Calculated properties

With Stillinger-Weber (force field), we obtain for orthorhombic Cd4Se2STe [Amm2] a transverse speed of sound in a polycrystal of 2.278 km/s and an elastic Debye temperature of 247.1 K.

Calculations on In2Ga2AlAs5 [Cm] with MACE-MPA-0 (machine-learned potential) yield a transverse speed of sound in a polycrystal of 2.281 km/s and an elastic Debye temperature of 256.7 K.

With MACE-MPA-0 (machine-learned potential), we obtain for monoclinic Li3AlGa2O6 [C2/m] a transverse speed of sound in a polycrystal of 4.443 km/s and an elastic Debye temperature of 709.6 K.

Calculations on Nb6BC3 [Amm2] with PET-OMAD-S (machine-learned potential) yield a transverse speed of sound in a polycrystal of 4.086 km/s and an elastic Debye temperature of 593.0 K.